With DFT (LDA), we obtain for PbNiBiF (space group P4/nmm) (+1.5% uniaxial strain along [001], other dimensions held) (remark: doubtful: the k-mesh, or the interpolation on it, may be too coarse) an average DOS within approximately ±0.2 eV of the Fermi level of 0.645 states/eV per atom.

With optB86b-vdW, we obtain for Nb₄B₂TiSe (space group P6̄m2) an average DOS within approximately ±0.2 eV of the Fermi level of 0.732 states/eV per atom.

Calculations on NbPdNi₂Si₄ (space group Pm) with MN15-L yield an average DOS within approximately ±0.2 eV of the Fermi level of 0.338 states/eV per atom.

With DFT-PBEsol, we obtain for LaFe₂C₂ (space group I4/mmm) an average DOS within approximately ±0.2 eV of the Fermi level of 0.680 states/eV per atom, a polycrystalline shear modulus in the Voigt-Reuss-Hill approximation of 90.86 GPa, a Hill-averaged Young's modulus of 231.4 GPa, an elastic stiffness coefficient c11 of 313.6 GPa, an elastic stiffness coefficient c12 of 96.02 GPa and an elastic stiffness coefficient c13 of 118.4 GPa.

Calculations on indium suboxide (space group P3̄m1) with DFT-r2SCAN yield an average DOS within approximately ±0.2 eV of the Fermi level of 0.184 states/eV per atom, an average vF of 6.832 10⁵ m/s, an elastic stiffness coefficient c11 of 74.60 GPa, an elastic stiffness coefficient c12 of 32.69 GPa, an elastic stiffness coefficient c13 of 7.68 GPa and an elastic stiffness coefficient c33 of 31.60 GPa.

Calculations on TaPd (space group Pm-3m) with DFT-r2SCAN yield an average DOS within approximately ±0.2 eV of the Fermi level of 1.241 states/eV per atom, an average vF of 4.033 10⁵ m/s and an energy per atom referenced to the P4/nmm structure of 405.2 meV atom⁻¹.

With DFT (LDA), we obtain for FeCoSe₃ (space group Cmc2₁) an average DOS within approximately ±0.2 eV of the Fermi level of 0.511 states/eV per atom.

With DFT-r2SCAN, we obtain for ZrNiCuSi2 (space group I-4m2) an average DOS within approximately ±0.2 eV of the Fermi level of 0.261 states/eV per atom, a polycrystalline shear modulus in the Voigt-Reuss-Hill approximation of 93.26 GPa, a Hill-averaged Young's modulus of 236.8 GPa, an elastic stiffness coefficient c11 of 269.4 GPa, an elastic stiffness coefficient c12 of 106.4 GPa and an elastic stiffness coefficient c13 of 126.6 GPa.

Calculations on Co2PdSi2 (space group P4/mbm) (+2.4% biaxial strain in the (100) plane) with DFT-r2SCAN yield an average DOS within approximately ±0.2 eV of the Fermi level of 0.541 states/eV per atom and a mean biaxial stress (tension positive) of 8.445 GPa.

With revTPSS, we obtain for ordered Al₀.₅Ga₀.₅AsN₂ (space group I4̄) an average DOS within approximately ±0.2 eV of the Fermi level of 0.247 states/eV per atom.

Calculations on HfNbMnFe (space group F4̄3m) with DFT-r2SCAN yield an average DOS within approximately ±0.2 eV of the Fermi level of 0.289 states/eV per atom, an average vF of 4.056 10⁵ m/s, a polycrystalline shear modulus in the Voigt-Reuss-Hill approximation of 97.77 GPa, a Hill-averaged Young's modulus of 253.4 GPa, an elastic stiffness coefficient c11 of 409.4 GPa and an elastic stiffness coefficient c12 of 105.8 GPa.

With HISS, we obtain for Cd₇Cu (space group Cmmm) an average DOS within approximately ±0.2 eV of the Fermi level of 0.261 states/eV per atom.

Calculations on NbMoS4 (space group R3m) (at 3 GPa) with OFR2 (remark: doubtful: the average over energy may be far from the value at the Fermi level itself, and can even change the other way) yield an average DOS within approximately ±0.2 eV of the Fermi level of 0.439 states/eV per atom.

Calculations on RuGa₂Al₆ (space group P6̄2m) with DFT-PBEsol yield an average DOS within approximately ±0.2 eV of the Fermi level of 0.278 states/eV per atom, a polycrystalline shear modulus in the Voigt-Reuss-Hill approximation of 52.42 GPa, a Hill-averaged Young's modulus of 133.5 GPa, an elastic stiffness coefficient c11 of 194.4 GPa, an elastic stiffness coefficient c12 of 74.90 GPa and an elastic stiffness coefficient c13 of 59.12 GPa.

Calculations on LaO₂ (space group I4₁/amd) with MS1 (remark: doubtful: a missing or small moment may come from starting with too little spin, or none) yield an average DOS within approximately ±0.2 eV of the Fermi level of 1.267 states/eV per atom and an energy per atom referenced to the C2/m structure of 530.0 meV atom⁻¹.

Calculations on LaIrPb₂ (space group Cmcm) with DFT-HSE06 yield an average DOS within approximately ±0.2 eV of the Fermi level of 0.402 states/eV per atom.

With DFT-r2SCAN, we obtain for an ultrathin sheet of WTiSeS₃ an average DOS within approximately ±0.2 eV of the Fermi level of 0.482 states/eV per atom.

Calculations on ordered Cd₀.₅Hg₀.₅Se₀.₅Te₀.₅ (space group P4/nmm) with LAK yield an average DOS within approximately ±0.2 eV of the Fermi level of 0.396 states/eV per atom.

Calculations on ordered Hf₀.₂Ti₀.₈N (space group I4/mmm) (under uniaxial strain of +2.25% in the [110] direction) with r²SCAN+SOC yield an average DOS within approximately ±0.2 eV of the Fermi level of 0.423 states/eV per atom.

Calculations on ScHfAu₄Si₂ (space group Amm2) (biaxial ε∥ = -1.6%, (001) plane) with DFT-r2SCAN yield an average DOS within approximately ±0.2 eV of the Fermi level of 0.245 states/eV per atom, a strain energy Es of 7.258 meV atom⁻¹ and a mean biaxial stress (tension positive) of -4.224 GPa.

With LAK, we obtain for WAu5 (space group P-62m) (+2.4% biaxial strain in the (0001) plane) an average DOS within approximately ±0.2 eV of the Fermi level of 0.489 states/eV per atom.

With DFT-HSE06, we obtain for Hf₃VRh₄ (space group I4/mmm) (lattice fixed to that of Nb₃VRh₄) an average DOS within approximately ±0.2 eV of the Fermi level of 0.518 states/eV per atom and a spin polarization near the Fermi level of -0.56 %.

With DFT (LDA), we obtain for Ag₃AuSe₂ (space group R32) an average DOS within approximately ±0.2 eV of the Fermi level of 0.066 states/eV per atom.

With DFT-r2SCAN, we obtain for TiCo₄Al₃ (space group I4/mmm) an average DOS within approximately ±0.2 eV of the Fermi level of 0.481 states/eV per atom, a spin polarization near the Fermi level of 65.34 % and a max. atomic spin moment ms of 0.534 μB.

With r²SCAN+D3(BJ), we obtain for Ca4PdCuZn2 (space group P-6m2) an average DOS within approximately ±0.2 eV of the Fermi level of 0.659 states/eV per atom, a polycrystalline shear modulus in the Voigt-Reuss-Hill approximation of 12.79 GPa, a Hill-averaged Young's modulus of 33.90 GPa, an elastic stiffness coefficient c11 of 67.72 GPa, an elastic stiffness coefficient c12 of 43.40 GPa and an elastic stiffness coefficient c13 of 14.74 GPa.

Calculations on EuGe2-type barium disilicide (under uniaxial strain of -0.8% in the [112̄0] direction) with DFT-PBEsol yield an average DOS within approximately ±0.2 eV of the Fermi level of 0.360 states/eV per atom, an average vF of 6.006 10⁵ m/s, a strain energy Es of 0.464 meV atom⁻¹ and an axial stress under uniaxial loading (tensile positive) of -0.737 GPa.

Calculations on TiRuCu (space group I4mm) with DFT-r2SCAN yield an average DOS within approximately ±0.2 eV of the Fermi level of 0.851 states/eV per atom, an average vF of 2.502 10⁵ m/s, a polycrystalline shear modulus in the Voigt-Reuss-Hill approximation of 68.66 GPa, a Hill-averaged Young's modulus of 183.8 GPa, an elastic stiffness coefficient c11 of 278.0 GPa and an elastic stiffness coefficient c12 of 163.5 GPa.

Calculations on SrMg4Ge3 (space group P4/mmm) with SCAN+rVV10 yield an average DOS within approximately ±0.2 eV of the Fermi level of 0.131 states/eV per atom.

Calculations on BaLaTi₂N₅ (space group P4/mmm) ([001] axis strained by +1.5%, remaining dimensions unchanged) with DFT-r2SCAN yield an average DOS within approximately ±0.2 eV of the Fermi level of 0.574 states/eV per atom, a strain energy Es of 2.119 meV atom⁻¹ and an axial stress under uniaxial loading (tensile positive) of 3.460 GPa.

With DFT-HSE06, we obtain for TiSi (space group Cmmm) an average DOS within approximately ±0.2 eV of the Fermi level of 0.404 states/eV per atom and an average vF of 5.382 10⁵ m/s.

With DFT-r2SCAN, we obtain for ordered Sn₀.₅Ge₀.₅ (space group C2/m) an average DOS within approximately ±0.2 eV of the Fermi level of 0.014 states/eV per atom.

With MVS, we obtain for Au₂CdPbS₃Te (space group Cm) (lattice fixed to that of Ag₂CdPbS₃Te) (remark: doubtful: a control may not isolate what it is meant to, or may not be quite as described) an average DOS within approximately ±0.2 eV of the Fermi level of 0.429 states/eV per atom.